At the r²SCAN+D3(BJ)-ATM level, a (11-20) slab of KCaCO$_3$F (P-6m2, hexagonal) (5.2-Å-thick slab) shows a surface energy of 0.6 J/m². According to LDA, TiMoS$_4$ (titanium molybdenum sulfide) (P-6m2, hexagonal) (remark: doubtful) has a density of states within about 0.4 eV of the Fermi level of 0.230 states/eV per atom. At the r²SCAN+D3(BJ) level, In$_\text{Sn}$ in ordered Sn$_{0.25}$Si$_{0.75}$O$_2$ (Immm, orthorhombic) (1/4 substitution) shows a substitution energy of 2.6 eV. At the PBE level, a (010) slab of W$_2$MoGe$_2$Si$_4$ (Imm2, orthorhombic) (19.6-Å-thick slab) shows a mean distance to the nearest neighbour of 2.603 Å, a distance between the film's outermost nuclei of 18.21 Å and a shortest distance between two atoms of 2.526 Å. At the PBE+D3(BJ) level, Fe$_2$PBr (P4mm, tetragonal) (remark: without LO-TO splitting) shows a highest zone-center phonon of 360 cm⁻¹. According to PET-OMAD-S (machine-learned potential), the (100) surface of PtNiGe2 (Pmn21) (7.2 Å film) has a surface energy of 1.5 J/m². At the PBEsol level, a (100) slab of Ag-Al compound Ag$_3$Al$_4$ (C2/m, monoclinic) (11.4-Å-thick slab) shows a work function of 4.2 eV. At the r2SCAN level, a (10-10) slab of MnPdGe (manganese palladium germanide) (P-62m, hexagonal) (10.2-Å-thick slab) shows a computed band gap of 0.0 eV. At the PBE level, the Co-Au compound CoAu$_3$ (Pm-3m, cubic) (remark: not the ground state) shows a Poisson's ratio (Hill average) of 0.440, a longitudinal speed of sound in a polycrystal of 3.139 km/s, a transverse speed of sound in a polycrystal of 1.030 km/s and an elastic Debye temperature of 136.6 K. According to SevenNet-0 (machine-learned potential), Vac$_\text{S}^{0}$ in anhydrite II (anhydrous calcium sulfate) (36-atom cell, μ$_i$ = μ$_i$(pure element)) has a formation energy of 13.8 eV. At the PBEsol level, Li$_2$Sb$_2$Se$_3$S (P1, triclinic) shows a computed band gap of 0.0 eV. According to HSE06+D4, a (11-20) slab of 15R-zinc(II) sulfide (R3m, rhombohedral) (3.8-Å-thick slab) has a computed smallest direct gap of 4.104 eV. In experiments on bulk ZnS (zincblende, F-43m), the band gap is 3.8 eV (direct). According to PBE, Mg3ZnSeS3 (Cm) has an energy of mixing from Mg3ZnSe4 and Mg3ZnS4 in the Cm structure of -6.978 meV/atom. According to PBE, a (11-20) slab of Ba-Lu-Zr compound BaLu$_2$Zr (P-6m2, hexagonal) (5.2-Å-thick slab) has a density of states within about 0.2 eV of the Fermi level of 1.237 states/eV per atom. At the PBE level, Cs2Na2TeS (P4mm) shows a lattice constant a of 5.082 Å and a lattice constant c of 8.388 Å. At the PBEsol level, a (010) slab of In$_6$As$_5$Sb (Cm, monoclinic) (19.6-Å-thick slab) shows a surface energy of 0.6 J/m².